Crystal & Symmetry & Case & Theory & Remark & Result \\
\hline
Si(001)-(2×1) with all other surface sites capped by Cl & - & reaction GeH4(g) → GeH3* + H* (dissociative adsorption) at the two atoms of one dimer (bare Si and bare Si), 2.36 nm² cell & transition-state theory on r²SCAN+rVV10 & this method missed its lab check on barriers & log10 of the rate constant in s⁻¹ from the adsorbed state at 800 °C 11.1; log10 of the rate constant in s⁻¹ from the adsorbed state at 1000 °C 11.3 \\
bare RuAl(110) surface & - & C atom (in C4H9S; bonded to 2 H and 2 C; one of 2 alike) of reacted BuSH (split into C4H9S (on Ru) and H (on Ru)), coverage 1.00 per nm² & r²SCAN ΔSCF on r²SCAN+rVV10 geometries & its lab check passed, but had no case like this; other products may be lower & binding energy E$_b$ of the carbon 1s level with respect to the Fermi energy after calibration to one experimental line 284.70 eV \\
Mg/Hf co-substituted wurtzite-type AlN with cation fractions x_Mg = 12.5% and x_Hf = 12.5% and the dopants segregated into completely filled [0001] columns & - & stress-free, Al36Mg6Hf6N48 cell & LDA & - & static dielectric constant perpendicular to c at fixed strain 8.81; c-axis static dielectric constant, strain-clamped 12.31 \\
gas-phase reaction Ta(NtBu)H(NMe2)2 → Ta(NtBu)(NMe2) + HNMe2 & - & - & PBE0-D3(BJ) & not checked against measurements; the saddle lies below the separated products & one-step enthalpic barrier at 298 K 239.7 kJ mol⁻¹; entropy of activation at 298 K and 1 bar (one step) -3 J/(mol K) \\
[Ga(H$_2$O)$_6$]³⁺ + C$_5$H$_5$N ⇌ [Ga(C$_5$H$_5$N)(H$_2$O)$_5$]³⁺ + H$_2$O in water & - & ligand, in any protonation state: pyridine & ωB97M-V/SMD//B3LYP-D4 with 12 explicit outer waters plus a DLPNO-CCSD(T) correction found without them & the same calculation in ωB97M-V/SMD missed its lab check; the method's mean absolute error on like measurements is 2.3 log units & log10 of the association constant at 25 °C 4.1 \\
Mo (molybdenum) & Im-3m, #229 & fluorine displaced off-center from the molybdenum lattice site & r²SCAN + defect scattering theory & - & dilute-limit defect resistivity per at.% 10.4 μΩ cm per at.% \\
the reaction H2* → 2 H* on Si-terminated HfSi(210) (axes b < c < a) & - & - & optB88-vdW//rev-vdW-DF2 & not checked against measurements & ΔE of reaction with adsorbates at infinite separation -0.05 eV \\
A15 IrMo$_3$ & - & r2SCAN structure & r²SCAN + Boltzmann transport with a constant relaxation time & this method missed its lab check on Hall coefficients for a constant mean free path; the lattice has imaginary phonons at 295 K in one or more functionals; the mean Hall coefficient's sign depends on the scattering that is assumed & ordinary Hall coefficient R$_0$ in the weak-field limit at 295 K (negative for electron-like carriers) -0.433 ×10⁻¹⁰ m³/C \\
gas-phase dissociation GaCl3(C2H4)⁺ (in loosely held pieces) → GaCl3 + C2H4⁺ & - & - & ωB97M-V//ωB97X-D3(BJ) & not checked against measurements; DFT may falsely share the charge between the ion's pieces & energy change on dissociation at 0 K 0.77 eV \\
gaseous SiF4 & - & name: silicon tetrafluoride & ωB97X-D3(BJ) & - & Hirshfeld charge on Si 0.69 e; Hirshfeld net atomic charge on each fluorine -0.17 e \\
low-density a-InGaZnO$_4$ (ρ = 4.75 g/cm³) & - & O atom (of a hydroxyl; neighbours Ga at 1.81 Å (which has 4 O), Zn at 1.96 Å (4 O); H at 1.034 Å; 1.03 Å from the defect) at interstitial H (charge +1; as a hydroxyl; nearest metals Ga at 2.2 Å, Zn at 2.3 Å, Zn at 2.4 Å, In at 3.1 Å and Ga at 3.1 Å), 1 eV broadening, energy scale calibrated to ZnO's measured peak & r²SCAN with a full core hole & not checked against measurements; a learned potential made the glass; includes a lasting rearrangement of the glass & cross section at the 1st of 3 maxima in the O K-edge NEXAFS spectrum 0.98 Mb; O K-edge absorption cross section at the 2nd of 3 peaks 1.01 Mb; O K-edge absorption cross section at the 3rd of 3 peaks 1.13 Mb \\
gas-phase reaction YCp2(SH) → YCp2 + SH & - & - & r²SCAN-D4//PBE0-D3(BJ) & not checked against measurements & bond-breaking enthalpy at 298 K 410.5 kJ mol⁻¹ \\
4H-carborundum & - & lanthanum incorporated on the carbon sublattice (La$_{\mathrm{C}}$), on the 2b site with 4 Si neighbours at a mean 1.88 Å & r²SCAN with HSE06 band edges & such peaks were too low in GaN; this method missed its lab check on levels & PL peak position for radiative hole capture by the -1 charge state 2.13 eV \\
monoclinic zirconium oxide & - & chlorine incorporated on the oxygen sublattice (Cl$_{\mathrm{O}}$), charge -1, on the O site with 3 Zr at 2.05 to 2.16 Å, atom: O with 4 Zr at 2.06 to 2.28 Å, 4.4 Å from the defect & PBEsol ΔSCF on r²SCAN geometries & such values missed their lab check; less sure, as charge may have moved towards the hole & O 1s BE shift referenced to the same crystallographic site in the pristine host 0.21 eV; ΔE$_B$(O 1s) relative to the perfect-crystal O site average 0.44 eV \\
Ta vacancy on Al/Ta-terminated D022 Al3Ta(112) & - & ideal cut & RPBE & the same calculation in r2SCAN missed its lab check on pure metals' adatoms; uses lower magnetic states in which it wasn't relaxed & migration energy along [11-1] 5.30 eV; activation energy for diffusion along [11-1] (formation + migration), stoichiometric crystal at 300 °C 5.52 eV \\
single gas-phase pair of neutral Rb and Pb atoms & - & lowest electronic state found, head-on collision, by centre-of-mass energy & scalar-relativistic CCSD(T) & not checked against measurements; lacks spin-orbit coupling, which matters here & distance of closest approach r$_0$ at E = 1 eV 2.489 angstrom; distance of closest approach r$_0$ at E = 3 eV 2.272 angstrom; distance of closest approach r$_0$ at E = 10 eV 1.923 angstrom; distance of closest approach r$_0$ at E = 30 eV 1.598 angstrom; distance of closest approach r$_0$ at E = 100 eV 1.258 angstrom \\
amorphous SiO2 with 4.1 OH per nm² & - & reaction O-H* + Ru(tmm)(CO)3 → O-Ru(CO)3(tmm·H)* (Ru(tmm)(CO)3 = tricarbonyl(trimethylenemethane)ruthenium) at a full inhibitor layer of butyl(dimethylamino)dimethylsilane (bound by SiMe2(nBu)(NMe2) + H* → SiC6H15* + C2H7N; 2.1 per nm²), 1.45 nm² cell, gas at 10 Pa & transition-state theory on optB88-vdW//r²SCAN+rVV10 & not checked against measurements; from a constrained structure, not a true saddle; one patch of a glass that a learned potential made; the slab has a lower form; with estimated vibrations & Arrhenius parameter E$_a$ for the rate constant from the adsorbed state at 250 °C 1.29 eV; log k (base 10, k in s⁻¹) for the surface reaction from the adsorbed state at 250 °C -0.5; decadic logarithm of the reverse reaction rate constant, k in s⁻¹, at 250 °C 5.8; log10 of the forward rate per site in s⁻¹ at 250 °C, ignoring the reverse reaction -9.3 \\
the reaction CH3CH* → CH3* + CH* on Si-terminated MnP-type RhSi(011) (axes b < a < c) & - & - & r²SCAN+rVV10//rev-vdW-DF2 & the same calculation in rev-vdW-DF2 missed its lab check & E$_{TS}$ − E$_{IS}$, with the adsorbed reactant as initial state 2.05 eV \\
ScRhSi & Pnma & r2SCAN structure, axes b < a < c & PBEsol + Boltzmann transport with a constant mean free path & the same calculation in r2SCAN missed its lab check; the mean Hall coefficient's sign depends on the scattering that is assumed & ordinary R$_H$ at 295 K (H ∥ a, low-field limit, negative if electron-like) 2.37 ×10⁻¹⁰ m³/C; ordinary R$_H$ at 295 K (H ∥ b, low-field limit, negative if electron-like) 1.49 ×10⁻¹⁰ m³/C; low-field ordinary Hall coeff. (295 K, B ∥ c, n-type negative) -5.27 ×10⁻¹⁰ m³/C; directional mean of the ordinary Hall coefficient for ω$_{cτ}$ ≪ 1 at 295 K (R$_H$ < 0 for electrons) -0.469 ×10⁻¹⁰ m³/C \\
amorphous indium gallium zinc oxide with an atomic ratio of In:Ga:Zn = 3:2:1 & - & In atom (neighbours O at 2.11, 2.13, 2.17, 2.18, 2.20 and 2.61 Å; nearest metal Zn at 3.14 Å; 3.73 Å from the defect) at an O vacancy (charge +1; the missing O was bonded to 2 In and 2 Ga; nearest metals In at 2.1 Å, Ga at 2.3 Å, In at 2.3 Å, Ga at 2.4 Å and In at 3.0 Å) & r2SCAN & a learned potential made the glass; it may ionize in a larger cell; this form is never the stable one in HSE06 & s-channel spin population in the atom's projector augmented-wave sphere 0.007 electrons; n$_p$↑ − n$_p$↓ within the atomic PAW sphere 0.000 electrons; l = 2 spin population in the atom's PAW augmentation sphere 0.000 electrons \\
wurtzite CoO(0001) with 5.7 bridging OH per nm² (a model of native cobalt oxide) & - & reaction MoCl5 → MoCl4* + Cl* at a full inhibitor layer of aniline (bound by aniline + OH* → C6H6N* + H2O; 3.6 per nm²), less one molecule per cell,, 1.40 nm² cell, gas at 10 Pa & transition-state theory on rev-vdW-DF2//r²SCAN+rVV10 & not checked against measurements; a higher saddle may lie on the way; a product has no bond to the surface, and might desorb; from a constrained structure, not a true saddle; its electronic state is in doubt; this method nearly closes the oxide's gap; with estimated vibrations & log₁₀ of the net reaction rate per surface site (s⁻¹) at 250 °C, side reactions ignored 4.1 \\
Ga adatom on free-standing 1H-MoS$_2$ monolayer with a Mo monovacancy & - & where it lands & r²SCAN+rVV10 & - & Bader partial charge of gallium 1.31 e; Hirshfeld spin moment of Ga 0.09 μB; net magnetic moment (spin) 3 μB; closest Ga–S distance 2.45 angstrom \\
Lu2Au & Pnma & r2SCAN structure, axes b < a < c & HSE06 & - & Sharvin conductance per unit area through the (111) plane 0.222 ×10¹⁵ S/m² \\
threefold-coordinated O with a dangling bond (bonded to three Hf) near the a-HfO$_2$/monolayer-MoS$_2$ interface & - & 1.5 Å into the amorphous HfO2 from interface 2 & HSE06+D3(BJ) & one site in one model; the defect moves or rebonds away from this site & M$_{tot}$ (spin) for charge state +1 0.00 μB; shortest bond length of the O atom, to O, charge state +1 1.463 angstrom; IAO partial charge on O (charge state +1) -0.45 e \\